Calculated properties

Formula; Symmetry; Case; Method; Remark; Largest single-site spin moment (m_max) [μB]; measured
CrSiS₃; -; 2D sheet; WC; not the ground state; 2.736; -
(0001)-oriented ilmenite nickel titanate surface; R-3; 18.1 Å thick; GGA-PBEsol; not the ground state; 1.464; -
Co2TiSnO6; R3; -; DFT-LDA; -; 2.518; -
(100)-oriented RhCuF₈ surface; Imm2; 6.2 Å thick; GGA-PBEsol; -; 0.911; -
Na₂Mn₃O₇; P-1; -; r²SCAN; -; 2.844; -
L12 Ni3Fe; Pm-3m; (111) surface, 4.1 Å film; GGA-PBE; -; 2.911; -
pyrophanite (MnTiO3); R-3; -; DFT-LDA; -; 4.571; ordered moment 4.6 μB (for Mn, neutron diffraction)
chromium trioxide; Ama2; N_O (site 2 of 3), sublattice concentration 1/24; PBE+D3(BJ); doubtful; 0.485; -
Ga5AlN6; Cm; neutral Ga vacancy (site 2 of 5), 36-atom cell; GGA-PBEsol; -; 0.418; -
ScLa₂FeO₆; R-3; -; HSE; not the ground state; 2.822; -
In₁₆O₂₃N; P1; -; DFT-LDA; -; 0.546; -
ordered Bi₂S₁.₅Te₁.₅; -; As_S (3-fold site) in a sheet, sublattice concentration 1/6; r²SCAN; -; 0.240; -
AlBN₂; -; C_N (next to 2 B) in a sheet, sublattice concentration 1/16; GGA-PBE; -; 0.286; -
Sr2MgH6; P-3m1; neutral H vacancy, 27-atom cell; PW91; -; 0.053; -
rutile MgF2; P42/mnm; neutral Mg vacancy, 24-atom cell; r²SCAN; doubtful: the cell, or its vacuum, may be too small for this result; 0.464; -
Hf₃VO₈; Cm; -; WC; -; 0.964; -
WTi₂VO₈; Cmm2; -; HSEsol; -; 1.500; -
TiVP₄O₁₄; P1; -; WC; -; 0.980; -
NiClI; R3m; 2D sheet, thickness of 3 layers; PBE+D3(BJ); -; 1.314; -
Ba2SmCu3O7; Pmmm; -; HSEsol; -; 4.921; -
EuB6; Pm-3m; (110) surface, 8.8 Å film; r²SCAN+rVV10; -; 6.709; -
PbMnI₄; R-3m; -; r²SCAN+rVV10; -; 4.581; -
rock-salt potassium chloride; -; Se_Cl, sublattice concentration 1/16; GGA-PBE; doubtful; 0.715; -
Ba2H6CoO6; P21/c; -; GGA-PBE; -; 2.436; -
NiGa2Se4; I-42m; (101) surface, 4.9 Å film; GGA-PBE; -; 1.031; -
Zr₆MnTe₂; P-62m; -; HSE; -; 3.215; -
Sr₂TiMnO₆; P4/mmm; -; WC; not the ground state; 2.544; -
Li2CuO2; Immm; (010) surface, 5.6 Å film; r²SCAN; -; 0.611; -
Cu₂SeSO₈; Amm2; -; GGA-PBEsol; -; 0.641; -
HfZr₂TiO₈; P2; As_O (site 4 of 4), 4.17% As doping; mBJ; -; 0.448; -
MgCdZnCuO₄; Pm; -; HSE; -; 0.758; -
W₃MoS₄Te₄; P3m1; S_W (q = 0) (site 2 of 3), 36-atom supercell; DFT-LDA; -; 0.000; -